Compound	System	Functional	Remark	Nearest-neighbour distance from the molecule's Mn to surface N [angstrom]	Nearest-neighbour distance from the molecule's C to surface Ti [angstrom]	Maximum fractional increase in the molecule's Mn-C bond length upon adsorption [%]	Q_Bader(adsorbate) [e]
bare TiN(100)	bis(ethylcyclopentadienyl)manganese adsorbed, 1.16 nm² cell	r2SCAN+rVV10	crowded by its periodic images; the adsorbed molecule has a nearly broken bond	1.99	2.59	91	-0.35